Simulation summary

r²SCAN+rVV10 predicts that hydroxylated wz-ZnO(0001) with a bridging OH density of 5.6 nm⁻², after HCl adsorption to 0.9 nm⁻² (1.08 nm^2 surface supercell) (remark: a rebuilt layer, which a real surface needn't reach; the polar slab has an unscreened field) has a highest occupied state of the slab relative to the vacuum level of -5.55 eV and an E_LUMO − E_vac of the slab of -3.89 eV. r²SCAN+rVV10 predicts that Si(111) terminated with 1 ML H (one per top Si atom) and carrying an extra 1.7 H/nm² (1.15 nm^2 surface supercell) (remark: a rebuilt layer, which a real surface needn't reach; this method missed its lab check on level shifts) has a highest occupied state of the slab relative to the vacuum level of -5.08 eV and an E_LUMO − E_vac of the slab of -3.72 eV. r²SCAN+rVV10 predicts that the etch step (*O)3Si(CH3) + HF(g) + HF(g) → (*O)3SiF + CH4(g) + HF(g) (HF replacing CH3, with a second HF as the proton's relay) on a-SiO2 (4.1 Si-CH3/nm²) (four-coordinate Si site, Si-O = 1.62/1.64/1.67 Å and Si-C = 1.85 Å in the initial state, 1.85 Å bond dissociates, 1.45 nm² periodic cell) (remark: one patch of a glass that a learned potential made; one site of one small amorphous model) has an E_HOMO (slab, before reaction, vs. vacuum) of -7.25 eV, a vacuum-referenced lowest unoccupied eigenvalue of the slab prior to the step of -1.11 eV and a Δμz per cell (TS − initial surface, z pointing out of the surface) of -0.13 e Å. r²SCAN+rVV10 predicts that the surface obtained by adsorbing 3.4 HCl per nm² on the bare (111) face of bixbyite-structured In2O3 (1.78 nm^2 surface supercell) has a highest occupied state of the slab relative to the vacuum level of -7.02 eV and an E_LUMO − E_vac of the slab of -5.52 eV. r²SCAN+rVV10 gives the etch step (*Ge)(*GeH)2GeF + H2O(g) → (*Ge)(*GeH)GeF(OH) + *GeH2 (H2O breaking the Ge-Ge chain bond) on Ge(110), with one H on each top Ge atom (1.36 nm² cell) (remark: its k-points omit Γ, so the gap may be too wide) an E_HOMO (slab, before reaction, vs. vacuum) of -5.18 eV and a vacuum-referenced lowest unoccupied eigenvalue of the slab prior to the step of -3.05 eV. r²SCAN+rVV10 gives the etch step Br2(g) → Br (on 1 Al and 1 N) + Br (on 1 Al) (Br2 breaking its Br-Br bond) on bare AlN(10-10) (0.93 nm² cell) an E_HOMO (slab, before reaction, vs. vacuum) of -5.85 eV, a vacuum-referenced lowest unoccupied eigenvalue of the slab prior to the step of -2.73 eV and a Δμz per cell (TS − initial surface, z pointing out of the surface) of -0.41 e Å. r²SCAN+rVV10 gives a full inhibitor layer of pyridine (bound by pyridine + H* → C5H6N*) on amorphous TiO2 surface bearing 4.1 OH groups per nm² (grafting density 1.4 molecules/nm², 1.46 nm² simulation cell) (remark: one more molecule would fit; one patch of a glass that a learned potential made) a slab HOMO energy vs. vacuum of -6.37 eV and an E_CBM − E_vac of the slab of -3.24 eV. r²SCAN+rVV10 predicts that the etch step (*N)2GeF2 + HF(g) + H2O(g) → (*N)GeF3···*NH + H2O(g) (HF adding across the Ge-N back bond, with H2O as the proton's relay; once the site has reacted with 1 HF; Ge in place of the reacting Si atom; the site also has a dative bond to *NH2) on β-Si3N4(0001) with 6.0 NH2 and 6.0 NH per nm² (1.50 nm² cell) has an E_HOMO (slab, before reaction, vs. vacuum) of -4.73 eV, a vacuum-referenced lowest unoccupied eigenvalue of the slab prior to the step of -0.80 eV and a Δμz per cell (TS − initial surface, z pointing out of the surface) of -0.40 e Å. r²SCAN+rVV10 gives the etch step HBr(g) → Br (on 1 Ga) + H (on 1 O) (HBr splitting its H-Br bond, starting over Ga and O) on fluorinated β-Ga2O3(010), with 2.9 terminal F and 8.7 bridging F per nm² (supercell cross-section 1.37 nm²) (remark: the surface is metastable, as it has a lower form) an E_HOMO (slab, before reaction, vs. vacuum) of -8.95 eV, a vacuum-referenced lowest unoccupied eigenvalue of the slab prior to the step of -5.68 eV and a Δμz per cell (TS − initial surface, z pointing out of the surface) of 0.11 e Å. r²SCAN+rVV10 predicts that the etch step (*Ge)(*Si)(*SiCl)GeCl + HCl(g) → (*Ge)(*SiCl)GeCl2 + *SiH (HCl breaking the Ge-Si back bond) on Cl-terminated Si0.5Ge0.5(100)-(2×1) with one Cl per dimer atom (at the Ge that starts bonded to Cl at 2.16, Si at 2.41, Si at 2.47 and Ge at 2.44 Å, whose 2.41 Å bond breaks, 1.22 nm² cell) (remark: its k-points omit Γ, so the gap may be too wide; one random arrangement of the alloy) has an E_HOMO (slab, before reaction, vs. vacuum) of -6.30 eV and a vacuum-referenced lowest unoccupied eigenvalue of the slab prior to the step of -4.82 eV. r²SCAN+rVV10 predicts that a full inhibitor layer of aniline (bound by aniline + OH* → C6H6N* + H2O) on amorphous HfO2 surface bearing 6.7 OH groups per nm² (grafting density 4.2 molecules/nm², 1.19 nm² simulation cell) (remark: one patch of a glass that a learned potential made; the full layer is unfavourable at 200 °C and 100 Pa) has a slab HOMO energy vs. vacuum of -4.64 eV and an E_CBM − E_vac of the slab of -1.80 eV. r²SCAN+rVV10 gives an inhibitor layer of butanethiol (bound by BuSH + OH* → C4H9S* + H2O) on amorphous InGaZnO4 with 6.9 OH per nm² (1.16 nm² cell, 0.9 molecules per nm²) (remark: one patch of a glass that a learned potential made; the slab has a lower form) a slab HOMO energy vs. vacuum of -5.82 eV and an E_CBM − E_vac of the slab of -3.94 eV.